Computed values

Calculations on WPt3 [P4/mmm, No. 123] with DFT (r2SCAN) yield an electronic density of states near the Fermi level (within about 0.2 eV) of 0.653 states/eV per atom, an average Fermi velocity of 6.117 10⁵ m/s, a shear modulus (VRH average) of 104.3 GPa, a Young's modulus (Voigt–Reuss–Hill average) of 278.6 GPa, a C11 of 488.9 GPa and a C12 of 140.8 GPa.
Calculations on Na4HClBr2 [P2/m, No. 10] with SOGGA yield a ΔE_f of -1.26 eV per atom.
With DFT (r2SCAN), we obtain for Sn3SiGe3C3 [Cm] (remark: doubtful: the cell and its end members may not have kept one structure) an enthalpy of mixing ΔH_mix from the Cm end members Sn3Si4C3 and Sn3Ge4C3 of 51.70 meV per atom.
With DFT (r2SCAN), we obtain for In2B5P3As4 [R3m] a volume per atom of 16.3 Å^3/atom.
Calculations on ordered K2S0.5Se0.5 [C2/m, No. 12] with hybrid DFT (HSE06) (remark: doubtful: it includes the strain energy of another functional's geometry) yield a ΔE_f of -1.00 eV per atom.
Calculations on YAgZrS4 [Imma, No. 74] with DFT (r2SCAN) yield an average electron effective mass of 0.38 m0.
Calculations on BaGeF6 (barium fluorogermanate) [R-3m, No. 166] with hybrid DFT (HSE06) yield a calculated smallest direct gap of 8.507 eV.
Calculations on La4N2S3 [C2/c, No. 15] (+3% strain along the [010] axis, no transverse cell relaxation) with DD-PBE0 yield a calculated smallest direct gap of 2.832 eV.
Calculations on CaAl [Cmcm, No. 63] with DFT-PBEsol yield a density of 2.136 g cm⁻³, a mean nearest-neighbour (NN) spacing of 2.956 angstrom, a length of lattice vector a of 3.796 angstrom, a lattice parameter b of 12.01 angstrom, a unit-cell parameter c of 4.574 angstrom and an average distance from the Ca site to its 7 nearest neighbors of 3.218 angstrom.
Calculations on GeAlGaO4 [Cc] with DFT-PBEsol yield a harmonic average of the effective mass of holes over crystal directions of 2.025 m0, a shear modulus (VRH average) of 26.27 GPa, a Young's modulus (Voigt–Reuss–Hill average) of 66.50 GPa, a highest Γ-point phonon frequency of the simulation cell of 912.9 1/cm, an enthalpy of mixing ΔH_mix from the Ama2 end members GeGa2O4 and GeAl2O4 of 3.493 meV per atom and a Voigt-Reuss-Hill Poisson ratio ν_VRH of 0.266.
Calculations on Y2CuIn [P4/mmm, No. 123] with DFT-PBEsol yield a volume per atom of 22.9 Å^3/atom.
With HISS, we obtain for ScZrRhCu [F-43m] (+1.5% biaxial strain in the (001) plane) an electronic density of states near the Fermi level (within about 0.2 eV) of 0.538 states/eV per atom, an average Fermi velocity of 5.240 10⁵ m/s, an E_strain of 4.947 meV per atom and an average of the two in-plane principal stresses (tension taken as positive) of 3.180 GPa.
With rVV10, we obtain for Ta2NbVN4 [Pmm2, No. 25] a ΔE_f of -1.16 eV per atom.
Calculations on c-boron monophosphide with DFT (r2SCAN) yield a κ_l,avg (300 K) of 467.8 W/mK and a mean phonon thermal conductivity κ_ph at 300 K, excluding phonon-isotope scattering of 519.4 W/mK. As measured, it has a thermal conductivity of 500 W/(m K) (cubic, 298 K).
Calculations on PdAuIn2 [P4/mmm] (at 10 GPa) with DFT-PBEsol yield a volume per atom of 17.1 Å^3/atom.
Calculations on K3Sc3SeS2Te3 [Cm, No. 8] with DFT (r2SCAN) yield a one-third of the trace of the high-frequency dielectric tensor of 6.593 and a long-wavelength index of refraction (isotropic average) of 2.568.
With rev-vdW-DF2, we obtain for Lu2S2Se [Immm] an average electron effective mass of 0.36 m0.
With SevenNet-0+D3(BJ) (machine-learned potential), we obtain for Ge3Ga3Sb3SeS2 [P31m, No. 157] a ΔE_f of -0.28 eV per atom.
Calculations on Sn4S6TeSe [Pm] with r2SCAN+D3(BJ) yield a ΔE_f of -0.49 eV per atom.
Calculations on Ti3Nb3Al2C4 [P3m1, No. 156] with DFT (r2SCAN) yield a density of 5.594 g cm⁻³, a mean nearest-neighbour (NN) spacing of 2.267 angstrom, a length of lattice vector a of 3.092 angstrom, a unit-cell parameter c of 18.79 angstrom and an average distance from the Nb site to its 3 nearest neighbors of 2.156 angstrom.
Calculations on TiRhAl2 [P-6m2, No. 187] (keeping the TiAgAl2 lattice) with hybrid DFT (HSE06) yield a calculated band-gap energy of 0.00 eV.
With PET-MAD-S 1.6 (machine-learned potential), we obtain for MoWO6 [P4/n] a volume per atom of 13.7 Å^3/atom.
Calculations on Ti2Pt2GeC [R3m, No. 160] with DFT (r2SCAN) yield a harmonic average of the effective mass of holes over crystal directions of 0.495 m0.
Calculations on CdZn4S4Te [R3m] with r2SCAN+rVV10 yield a harmonic average of the effective mass of holes over crystal directions of 0.315 m0.
Calculations on Pb2SnSSe2 [Fmm2, No. 42] with DFT-PBEsol yield a volume per atom of 26.8 Å^3/atom.
With hybrid DFT (HSE06), we obtain for AuAg4Sn [C2/m] a ΔE_f of -0.04 eV per atom.
With DFT (r2SCAN), we obtain for LaRh2Zn3 [P6/mmm, No. 191] (+1% [1-100] uniaxial strain) (remark: without LO-TO splitting) a top zone-centre optical mode of 240 1/cm.
Calculations on ZnInAlSeS3 [P1, No. 1] with hybrid DFT (HSE06) yield a mean separation ⟨d⟩ between selenium and its 3 closest neighbors of 2.482 angstrom.
With PET-OMAD-S+D3(BJ) (machine-learned potential), we obtain for Be2Hg4TeSe5 [Cm] (remark: without LO-TO splitting) a top zone-centre optical mode of 515 1/cm.
With DFT (r2SCAN), we obtain for Ba2RuAlO6 [Fm-3m, No. 225] (remark: not the ground state) a volume per atom of 12.3 Å^3/atom.
With PBEsol+D3(BJ), we obtain for ordered Cs0.6Li0.4I [Imm2, No. 44] (remark: doubtful: it relaxed to a cell whose proportions differ from the given one's by over 8%) a volume per atom of 37.4 Å^3/atom.
With r2SCAN+D3(BJ), we obtain for LuZnPO [R-3m] a harmonic average of the effective mass of holes over crystal directions of 0.357 m0.